cubic Sr2Pb intermetallic (Fm-3m, cubic) by HSE06 → theoretical Eg^dir 0.88 eV
BaMg4GeSb2 (R-3m) by HSE06 → theoretical Eg^dir 1.32 eV
monoclinic Pb5Mn2O9 (lead manganese oxide) (Cm, monoclinic) by r²SCAN+U → theoretical Eg^dir 1.29 eV
trigonal Y2GeI2 (P-3m1, trigonal) by HSE06 → theoretical Eg^dir 1.01 eV
tetragonal silver tetrathiotungstate (I-42m, tetragonal) by HSE06 → theoretical Eg^dir 2.49 eV
Rb2Mg3SiAs4 (C222) by HSE06 → theoretical Eg^dir 1.92 eV
monoclinic LiLuMo2O8 (lithium lutetium molybdenum oxide) (C2/m, monoclinic) by r²SCANh → theoretical Eg^dir 5.26 eV, mass density 4.82 g/cm^3; vs experiment: LiLuMo2O8 (scheelite-type, I41/a): band gap 3.58 eV
NaBeSb (P63/mmc) by HSE06 → theoretical Eg^dir 2.12 eV, mass density 3.69 g/cm^3, energy relative to competing phases -4 meV/atom; vs experiment: density 3.71 g/cm³ (Ni2In type, directly measured density)
ZrPtPb (F-43m) by HSE06 → theoretical Eg^dir 2.04 eV
CaF2·6H2O (C2) by r²SCAN+D3 → theoretical Eg^dir 6.57 eV
2H-LiTaSe2 (P63/mmc) by HSE06 → theoretical Eg^dir 1.80 eV
orthorhombic Tl2PbO2 (thallium lead oxide) (Pnma, orthorhombic) by r²SCAN+rVV10 → theoretical Eg^dir 0.85 eV